Calculated properties

* a-Ga-Zn-O (cation ratio Ga:Zn = 2:1), metal with a share of the trapped electrons at an O vacancy (charge 0): r²SCAN (remark: such values missed their lab check; a learned potential made the glass; some sites include a lasting rearrangement of the glass) absolute ⁶⁷Zn C_Q (mean of 9 sites where that metal is Zn) 25.2 MHz, 9-site minimum of the magnitude of C_Q = eQV_zz/h for Zn-67 where the atom in question is Zn 7.1 MHz, largest absolute ⁶⁷Zn quadrupole coupling constant C_Q among 9 sites occupied by Zn 50.7 MHz, SD (1σ) of abs(C_Q) for ⁶⁷Zn over 9 Zn sites 13.4 MHz, magnitude of the ⁷¹Ga quadrupole coupling constant C_Q, averaged over 52 sites where the metal is Ga 21.5 MHz, smallest absolute ⁷¹Ga NQCC (C_Q) across 52 sites where that atom is Ga 10.3 MHz
* amorphous Ga-Zn oxide (Ga:Zn = 1:2), nearest metal to an H on metal at interstitial H (charge -1): r²SCAN (remark: such values missed their lab check; a learned potential made the glass; some sites include a lasting rearrangement of the glass; most sites probably have a lower form) absolute ⁶⁷Zn C_Q (mean of 22 sites where that metal is Zn) 21.2 MHz, 22-site minimum of the magnitude of C_Q = eQV_zz/h for Zn-67 where the atom in question is Zn 10.5 MHz, largest absolute ⁶⁷Zn quadrupole coupling constant C_Q among 22 sites occupied by Zn 36.7 MHz, SD (1σ) of abs(C_Q) for ⁶⁷Zn over 22 Zn sites 6.8 MHz, magnitude of the ⁶⁷Zn quadrupole coupling constant C_Q (e²qQ/h), mean of 19 sites bonded to 3 O and 1 H 21.3 MHz, magnitude of the ⁶⁷Zn quadrupole coupling constant C_Q (e²qQ/h), mean of 3 sites bonded to 4 O and 1 H 20.2 MHz
* a-In-Zn-O (cation ratio In:Zn = 1:5), nearest metal to an H on metal at an O vacancy holding two H (charge 0): r²SCAN (remark: such values missed their lab check; a learned potential made the glass) absolute ⁶⁷Zn C_Q (mean of 10 sites where that metal is Zn) 20.9 MHz, 10-site minimum of the magnitude of C_Q = eQV_zz/h for Zn-67 where the atom in question is Zn 9.1 MHz, largest absolute ⁶⁷Zn quadrupole coupling constant C_Q among 10 sites occupied by Zn 54.2 MHz, SD (1σ) of abs(C_Q) for ⁶⁷Zn over 10 Zn sites 14.2 MHz
* amorphous indium gallium zinc oxide with an atomic ratio of In:Ga:Zn = 10:1:1, metal atom (of those within 4 Å) whose 1s level changes most at an O vacancy (charge +2): r²SCAN (remark: such values missed their lab check; a learned potential made the glass; some sites aren't minima in HSE06; some sites include a lasting rearrangement of the glass) absolute ⁶⁷Zn C_Q (mean of 5 sites where that metal is Zn) 30.8 MHz, 5-site minimum of the magnitude of C_Q = eQV_zz/h for Zn-67 where the atom in question is Zn 22.0 MHz, largest absolute ⁶⁷Zn quadrupole coupling constant C_Q among 5 sites occupied by Zn 49.9 MHz, SD (1σ) of abs(C_Q) for ⁶⁷Zn over 5 Zn sites 11.5 MHz
* a-Ga-Zn-O (cation ratio Ga:Zn = 1:5), nearest metal to an H on metal at an O vacancy holding two H (charge 0): HSE06 on r2SCAN geometries (remark: such values missed their lab check; a learned potential made the glass; most sites include a lasting rearrangement of the glass) absolute ⁶⁷Zn C_Q (mean of 10 sites where that metal is Zn) 22.6 MHz, 10-site minimum of the magnitude of C_Q = eQV_zz/h for Zn-67 where the atom in question is Zn 14.9 MHz, largest absolute ⁶⁷Zn quadrupole coupling constant C_Q among 10 sites occupied by Zn 46.2 MHz, SD (1σ) of abs(C_Q) for ⁶⁷Zn over 10 Zn sites 11.1 MHz, magnitude of the ⁷¹Ga quadrupole coupling constant C_Q, averaged over 6 sites where the metal is Ga 14.4 MHz, smallest absolute ⁷¹Ga NQCC (C_Q) across 6 sites where that atom is Ga 6.8 MHz
* amorphous In-Ga-Zn oxide (In:Ga:Zn = 2:1:3), nearest metal to an H on metal at interstitial H (charge -1): HSE06 on r2SCAN geometries (remark: such values missed their lab check; a learned potential made the glass; some sites aren't minima in HSE06; some sites include a lasting rearrangement of the glass; most sites probably have a lower form) absolute ⁶⁷Zn C_Q (mean of 17 sites where that metal is Zn) 19.8 MHz, 17-site minimum of the magnitude of C_Q = eQV_zz/h for Zn-67 where the atom in question is Zn 8.7 MHz, largest absolute ⁶⁷Zn quadrupole coupling constant C_Q among 17 sites occupied by Zn 39.2 MHz, SD (1σ) of abs(C_Q) for ⁶⁷Zn over 17 Zn sites 7.2 MHz